Calculated properties

DFT-HSE06 predicts that Ni_Ti in anatase (titanium dioxide) (charge +2, spin 1, about C2 symmetry, nucleus: O with 1 Ni at 1.84 Å and 2 Ti at 2.16 to 2.37 Å, with the most spin, mean of 2 alike) (remark: a lower, rearranged state exists) has an oxygen-17 hyperfine interaction tensor eigenvalue closest to zero of 30.3 MHz, a principal component of A(¹⁷O) with the second-largest magnitude of 40.8 MHz, a ¹⁷O HFC principal value A_ii (greatest in magnitude) of -163 MHz and a core contribution to the ¹⁷O Fermi contact term of 60.6 MHz.
DFT-PBEsol gives the band of the O-H stretch of OH bonded to Ga (one mode per cell) at the reacting site before the step O-GaMe2* + H2O → O-GaMe(OH)* + CH4 (earlier: GaMe3 binds at O-H and loses Me as CH4) on amorphous InGaZnO4 with 6.9 OH per nm² (1.2 nm² cell) (remark: such values missed their lab check in r2SCAN+rVV10; one small patch, and a learned potential made the glass; noisy force constants) a harmonic wavenumber of 3722 1/cm.
HSE06 on r2SCAN+rVV10 geometries gives layered hexagonal GaN alloyed with Mg and Si (8.33% and 8.33% of the cation sublattice, respectively), flat layers imposed (in-plane lattice fixed to that of wurtzite (0001) at -2% biaxial strain, one Ga40Mg4Si4N48 special quasirandom structure) (remark: not checked against measurements) an energy relative to the wz film of 646.3 meV per formula unit.
r2SCAN+rVV10 predicts that bare 2×2-reconstructed Si(111) containing adatoms and rest atoms, following bromine adsorption to 5.2 × 10¹⁴ cm⁻² (A = 1.53 nm² per surface cell) (remark: a rebuilt layer, which a real surface needn't reach; this method missed its lab check on level shifts) has a vacuum level shift relative to the unmodified surface, referenced to the electrostatic potential deep in the slab of 0.46 eV.
r2SCAN+rVV10 predicts that a surface Ge atom (bonded to 3 Ge, and to Zn of the adsorbate; 0.4 Å below the adsorbate-free surface's top heavy atom; one of 2 alike) beside the adsorbed product of the step ZnEt* → Zn* + Et* (earlier: ZnEt2 dissociates at its bond to Et) on unpassivated germanium (100) in the p(2×2) tilted-dimer structure (at a coverage of 0.78/nm²) (remark: the product may have lower forms) has a minimum bond distance r_min(Ge–Ge) of 2.46 Å, a maximum Ge–Ge bond length of 2.63 Å and a Ge(surface)-Zn(adsorbate) bond distance of 2.51 Å.
HSE06 on r2SCAN geometries gives the recoil ejection of Al from the surface of AlN(10-10):F,H (F on each top Al, H on each top N) (T = 0 K, cell area A = 0.93 nm², outward recoil ⊥ surface, Al bound to 4 substrate N atoms, height −2.45 Å relative to the topmost atom) (remark: not checked against measurements) a neutral Al removal energy at frozen geometry of 14.09 eV.
r2SCAN on r2SCAN+rVV10 geometries gives an O atom (in C3NiO3; bonded to C; one of 3 alike) of the adsorbed product of the step Ni(CO)4 → Ni(CO)3* + CO on (0001)-oriented α-Al2O3 with its surface hydroxylated to 15.3 bridging OH per nm² (at a coverage of 0.73/nm²) (remark: the product may have lower forms; less sure, as electrons probably drifted into a level that the hole pulls down) a Q_Bader of O (final state, incl. core-hole charge) of -0.69 e and an increase in the adsorbate's Bader electron population with the core hole (an overestimate of the charge transfer) of 0.18.
DFT-r2SCAN predicts that Ta impurity in osmium (P63/mmc, #194) (remark: this method missed its lab check on differences between solutes) has an equilibrium vacancy-mechanism diffusion activation energy Q, measured from its lowest-energy site of 6.32 eV.
DFT-HSE06 predicts that the Mg_Hf–S_O pair in monoclinic hafnium oxide (charge +1, spin 1/2, on the O site with 3 Hf at a mean 2.08 Å, about C1 symmetry, nucleus: O with 3 Hf at 2.10 to 2.18 Å and 1 Mg at 2.13 Å, 2.92 Å from the atom with the most spin) (remark: this charge is never the stable one) has an oxygen-17 hyperfine interaction tensor eigenvalue closest to zero of -4.61 MHz, a principal component of A(¹⁷O) with the second-largest magnitude of -4.72 MHz, a ¹⁷O HFC principal value A_ii (greatest in magnitude) of -13.7 MHz and a core contribution to the ¹⁷O Fermi contact term of 2.23 MHz.
r2SCAN+rVV10 predicts that wurtzite GaN co-doped with Ca (16.7% of cation sites) and Zr (16.7% of cation sites) ((0001)-oriented film at -2% biaxial strain, single Ga32Ca8Zr8N48 special quasirandom structure) (remark: this method missed its lab check) has a high-frequency dielectric constant perpendicular to the c axis of 5.91 and an ε_zz^∞ (z ∥ c) of 6.08.
DFT-PBEsol predicts that the band of the Hf-N stretch of N bonded to two C and Hf (mixed with the rock of CH3 bonded to N; 2 modes per cell) at the reacting site after the step N-H* + Hf(NMe2)4 → N-Hf(NMe2)3* + HNMe2 on β-Si3N4(10-10) covered with NH2 (4.5 nm⁻²) and NH (4.5 nm⁻²) (A_cell = 1.3 nm²) (remark: not checked against measurements; the product may have lower forms; less sure, as it couples to atoms that were held; rough, from few k-points) has a total in-plane IR intensity per cell (both components added) of 47 km/mol.
RPBE//rev-vdW-DF2 gives the reaction SiH3Cl* → SiH3* + Cl* on Si-terminated tetragonal MoSi2(112) precovered with 2.4 (CH3)3CN per nm² (lateral cell area: 1.65 nm²) (remark: the barrier may be too low, as DFT didn't follow the whole path; the reactant is unbound in this method, so this means little) an activation energy (E_a) relative to the adsorbed reactant state of 1.66 eV.
LAK on r2SCAN geometries gives an O atom (bonded to 2 Ga and 2 Zn; 2.69 Å from the defect) at an O vacancy holding one H (charge -1; as H on metal; the missing O was bonded to 1 In, 1 Ga and 2 Zn; nearest metals Zn at 1.9 Å, Zn at 2.0 Å, Ga at 2.2 Å, In at 2.2 Å and Ga at 3.4 Å) in amorphous In-Ga-Zn oxide (In:Ga:Zn = 1:4:1) (remark: such values missed their lab check; a learned potential made the glass; metals trap two of the electrons, and in HSE06 such forms are almost never as stable as charge +1; includes a lasting rearrangement of the glass; the sign means little, as η is near 1) a ¹⁷O C_Q of 3.37 MHz.
DFT-r2SCAN predicts that interstitial C near the interface of nitrided SiO2 on the polar faces of 4H-SiC (5.6 Å into the amorphous SiO2 from interface 2, the C face, (000-1), of 4H-SiC against nitrided SiO2, bonded to 2 O + 1 Si at charge +2, bonded to 1 O + 2 Si at charge -2, Fermi level at the VBM of 4H-SiC, against graphite) (remark: one site in one model; includes a wider rearrangement of the stack; its rebonding leaves an atom further out short of a bond; involves a charge that breaks a bond of the interface's own; not converged with the cell's size; not checked against measurements) has an E_form(q = -2) of 8.81 eV.
r2SCAN+rVV10 gives a neutral N atom on C's site in H-covered diamond(111) (0.88 nm² cell) (remark: a carrier lies partly on the slab's underside; charges from the smooth valence density) a Bader charge of the N atom (in the top atomic layer, without that site's H) of -1.00 e.
PBEsol + defect scattering theory gives Cl at a vacancy of Si near Si on Pd's site in palladium monosilicide (Pnma, #62) (remark: not checked against measurements; less reliable, as a host atom has left its site) an isotropic average of the dilute-limit defect resistivity per at.% of 47.1 μΩ cm per at.%.